First-principles data

Task: estimate the HSE06 (partly with r2SCAN force constants) + T-matrix and Boltzmann transport result for Nb at the Ge position (Nb_Ge) in zinc blende GeSi (ordered configuration, -1 charge state, 2 unpaired spins, carrier scattering excluded, defect density 1e20 cm⁻³) (remark: the same calculation in r2SCAN missed its lab check on dopants that give free carriers; leaves out scattering by the defect's spin or reorientation; from a small supercell, whose images affect the defect strongly; the real, disordered material conducts heat much less well).
Answer: average defect scattering rate of 0.5 THz phonons from the force-constant difference alone 0.036 ns⁻¹, average defect scattering rate of 1 THz phonons from the force-constant difference alone 0.61 ns⁻¹, average defect scattering rate of 1.5 THz phonons from the force-constant difference alone 3.7 ns⁻¹, average defect scattering rate of 2 THz phonons from the force-constant difference alone 19 ns⁻¹, average defect scattering rate of 3 THz phonons from the force-constant difference alone 140 ns⁻¹ and average defect scattering rate of 4 THz phonons from the force-constant difference alone 71 ns⁻¹

Task: estimate the r2SCAN + T-matrix and Boltzmann transport result for Fe at an interstitial site (Fe_i) in zinc blende aluminum arsenide (1×10^20 uncharged defects per cm³, each with 2 unpaired electrons) (remark: this method missed its lab check; leaves out scattering by the defect's spin or reorientation).
Answer: phonon heat conductivity at a temperature of 200 K 70.3 W/m-K, phonon heat conductivity at a temperature of 400 K 39.8 W/m-K and phonon heat conductivity at a temperature of 600 K 27.7 W/m-K